The reaction SiCl4 → SiCl3* + Cl* (dissociative adsorption) on anatase TiO<sub>2</sub>(101) without adsorbates (cell area 1.16 nm²) was studied in r²SCAN+rVV10, where its Si-O distance at the transition state (a bond that the reaction forms) equals 2.35 Å, its Cl-Ti distance at the transition state (a bond that the reaction forms) equals 2.79 Å and its Si-Cl distance at the transition state (a bond that the reaction breaks) equals 2.10 Å. The reaction O-Si(NCO)3* + H2O → O-Si(NCO)2(OH)* + HNCO (co-reactant's ligand exchange; following O-H* + Si(NCO)4 → O-Si(NCO)3* + HNCO; the grafted Si is bonded to one O of the surface) on non-crystalline SiO<sub>2</sub> bearing 4.1 surface OH groups per nm² (cell area 1.45 nm²) was studied in r²SCAN+rVV10 (remark: one patch of a glass that a learned potential made), where its Si-O distance at the transition state (a bond that the reaction forms) equals 1.71 Å, its H-O distance at the transition state (a bond that the reaction forms) equals 1.21 Å, its H-N distance at the transition state (a bond that the reaction forms) equals 1.31 Å, its O-H distance at the transition state (a bond that the reaction breaks, shorter of two) equals 1.17 Å, its O-H distance at the transition state (a bond that the reaction breaks, longer of two) equals 1.20 Å and its Si-N distance at the transition state (a bond that the reaction breaks) equals 2.00 Å.